DFT results

Formula, System, Method, Remark, "Stable defect charge at E_F − E_V = 0, with E_V that of Si₀.₅Ge₀.₅ [e]", Stable charge state at the CBM of Si₀.₅Ge₀.₅ [e]
Si vacancy close to the SiO₂/strained Si₀.₅Ge₀.₅(001) interface (in-plane lattice constant of Si), "layer: amorphous SiO₂, distance from interface 1: 0.6 Å, bonded atoms: 1 Ge + 2 O + 1 Si", TASK, one site in one model; shallow levels aren't counted; its rebonding leaves an atom further out short of a bond, -1, -2